With GGA-PBE, we obtain for a sheet of ReMoO6 a D(E_F) of 0.205 states/eV per atom.
With MACE-MPA-0 (machine-learned potential), we obtain for Cs2AgGaF6 (space group Fm-3m) a polycrystalline shear modulus in the Voigt-Reuss-Hill approximation of 10.20 GPa, an aggregate Young's modulus Y (VRH) of 28.09 GPa, a single-crystal elastic constant C11 of 44.08 GPa, a single-crystal elastic constant C12 of 34.66 GPa, a single-crystal elastic constant C44 of 17.01 GPa and a ν_H of 0.376.
Calculations on a sheet of Mo2SeS3 (-2.4% uniaxial strain along a shortest lattice vector) with Stillinger-Weber (force field) yield a strain energy of 5.196 meV atom⁻¹ and a uniaxial stress as force per unit width (positive for tension) of -2.420 N/m.
With LDA (VWN)+U, we obtain for MnGeS2 (space group C2/m) (-1.5% biaxial strain in the (001) plane) a net magnetic moment μ of 0.00 μB/atom.
Calculations on Hf3Nb3Al2C4 (space group P3m1) with PBE+SOC yield a mean density of states in a window of roughly ±0.4 eV centred on E_F of 0.323 states/eV per atom.
Calculations on KBiO2 (space group R-3m) (on the lattice of RbBiO2) with GGA-PBEsol yield a calculated energy gap of 0.82 eV.
With GGA-PBE, we obtain for Nb3V3As2 (space group R32) (+1.6% uniaxial strain along [11-20], other dimensions held) a mean distance to the closest neighbouring atom of 2.549 Å, a distance from arsenic to the closest atom in its first coordination shell of 2.726 Å and a largest As–ligand distance in the first coordination shell of 2.830 Å.
With GGA-PBE, we obtain for PdPt2Ni2 (space group Imm2) a net magnetic moment μ of 0.51 μB/atom.